First-principles data

| Formula | Symmetry | System | Theory | Remark | Result |
|---|---|---|---|---|---|
| TaW2Ag | Fm-3m | - | r²SCAN | - | average volume per atom 17 Å3/atom |
| MnIr2Zn | Fm-3m | - | WC | not the ground state | near-Fermi-level density of states (DOS, window half-width ≈ 0.2 eV) 0.668 states/eV per atom; average Fermi velocity 2.764 10⁵ m/s; degree of spin polarisation around E_F 89.20 %; largest atomic spin magnetic moment 2.872 Bohr magnetons |
| CrRuFe2P4 | Pm | - | HSE06 | - | near-Fermi-level density of states (DOS, window half-width ≈ 0.2 eV) 0.218 states/eV per atom; degree of spin polarisation around E_F 5.21 %; largest atomic spin magnetic moment 2.449 Bohr magnetons |
| BaGa2Se4 | Cccm | +1.5% biaxial strain in the (010) plane | vdW-DF2 | - | average volume per atom 33 Å3/atom |
| RhSbSe4 | C2/m | - | HSE06 | doubtful: the gap is so narrow that the bands may be inverted | electron effective mass 1.09 m_0 |
| AlBrI2 | P-1 | external pressure of 4 GPa | evGW@r2SCAN | - | theoretical smallest valence-to-conduction band gap at the same k-point 5.087 eV |
| AuCu | Pm-3m | (001) plane strained biaxially by -2.4% | SG4 | - | near-Fermi-level density of states (DOS, window half-width ≈ 0.2 eV) 0.305 states/eV per atom; average Fermi velocity 10.54 10⁵ m/s; mean in-plane stress σ_∥ (positive = tensile) 0.822 GPa |
| Pt2AlSi | P21/m | - | r²SCAN | - | near-Fermi-level density of states (DOS, window half-width ≈ 0.2 eV) 0.198 states/eV per atom |